crystal	system	theory	remark	result
amorphous gallium zinc oxide with an atomic Ga:Zn ratio of 1:5	Zn atom (neighbours O at 1.96, 1.98 and 1.99 Å; H at 1.67 Å; nearest metal Zn at 2.96 Å; 1.67 Å from the defect) at interstitial H (charge -1; as H on metal; nearest metals Zn at 1.7 Å, Zn at 1.8 Å, Zn at 2.9 Å, Zn at 3.0 Å and Ga at 3.1 Å)	HSE06 on r2SCAN geometries	such values missed their lab check; a learned potential made the glass; usually not the lowest form at this charge	quadrupole coupling C_Q of ⁶⁷Zn 15.0 MHz; field-gradient asymmetry η 0.16
amorphous indium gallium zinc oxide with an atomic ratio of In:Ga:Zn = 2:1:3	Zn atom (bonded to 4 O; 3.86 Å from the defect) at an O vacancy (charge 0; the missing O was bonded to 2 In, 1 Ga and 1 Zn; nearest metals In at 2.3 Å, In at 2.4 Å, Zn at 2.5 Å, Ga at 3.0 Å and Zn at 3.2 Å)	DFT (r2SCAN)	such values missed their lab check; a learned potential made the glass	quadrupole coupling C_Q of ⁶⁷Zn -24.7 MHz; field-gradient asymmetry η 0.78
amorphous indium zinc oxide with an atomic In:Zn ratio of 1:5	Zn atom (bonded to 5 O; 3.57 Å from the defect) at an O vacancy (charge 0; the missing O was bonded to 1 In and 3 Zn; nearest metals Zn at 1.6 Å, Zn at 2.1 Å, Zn at 2.3 Å, In at 2.6 Å and Zn at 3.3 Å)	DFT (r2SCAN)	such values missed their lab check; a learned potential made the glass	quadrupole coupling C_Q of ⁶⁷Zn 8.4 MHz; field-gradient asymmetry η 0.78
amorphous indium zinc oxide with an atomic In:Zn ratio of 1:2	Zn atom (bonded to 4 O; to 5 O without the defect; 2.44 Å from the defect) at an O vacancy (charge 0; the missing O was bonded to 2 In and 2 Zn; nearest metals In at 1.7 Å, Zn at 2.1 Å, Zn at 2.4 Å, In at 2.6 Å and Zn at 3.2 Å)	LAK on r2SCAN geometries	such values missed their lab check; a learned potential made the glass; it may ionize in a larger cell	quadrupole coupling C_Q of ⁶⁷Zn 24.2 MHz
amorphous gallium zinc oxide with an atomic Ga:Zn ratio of 1:1	Zn atom (bonded to 4 O; to 5 O without the defect; 2.30 Å from the defect) at an O vacancy holding one H (charge +1; as H on metal; the missing O was bonded to 1 Ga and 2 Zn; nearest metals Zn at 2.0 Å, Ga at 2.1 Å, Zn at 2.3 Å, Ga at 2.9 Å and Ga at 3.2 Å)	LAK on r2SCAN geometries	such values missed their lab check; a learned potential made the glass	quadrupole coupling C_Q of ⁶⁷Zn 15.1 MHz
amorphous gallium zinc oxide with an atomic Ga:Zn ratio of 1:2	Zn atom (bonded to 4 O; 2.39 Å from the defect) (the higher in coupling of 2 such) at interstitial H (charge -1; as a hydroxyl; nearest metals Zn at 2.4 Å, Zn at 2.4 Å, Zn at 2.4 Å, Zn at 2.7 Å and Ga at 2.9 Å)	LAK on r2SCAN geometries	such values missed their lab check; a learned potential made the glass; it may ionize in a larger cell; metals trap two of the electrons, and in HSE06 such forms are almost never as stable as charge +1; includes a lasting rearrangement of the glass	quadrupole coupling C_Q of ⁶⁷Zn 38.3 MHz
amorphous indium zinc oxide with an atomic In:Zn ratio of 1:3	Zn atom (bonded to 3 O; to 4 O without the defect; 1.55 Å from the defect) at an O vacancy (charge 0; the missing O was bonded to 1 In and 3 Zn; nearest metals Zn at 1.6 Å, Zn at 1.8 Å, Zn at 1.8 Å, In at 2.6 Å and Zn at 3.1 Å)	LAK on r2SCAN geometries	such values missed their lab check; a learned potential made the glass	quadrupole coupling C_Q of ⁶⁷Zn 13.8 MHz
amorphous indium gallium zinc oxide with an atomic ratio of In:Ga:Zn = 1:3:6	Zn atom (bonded to 4 O; 3.79 Å from the defect) at an O vacancy holding one H (charge +1; as H on metal; the missing O was bonded to 1 In, 1 Ga and 2 Zn; nearest metals Zn at 1.9 Å, Zn at 2.0 Å, Ga at 2.4 Å, In at 2.4 Å and Zn at 2.9 Å)	LAK on r2SCAN geometries	such values missed their lab check; a learned potential made the glass	quadrupole coupling C_Q of ⁶⁷Zn 24.3 MHz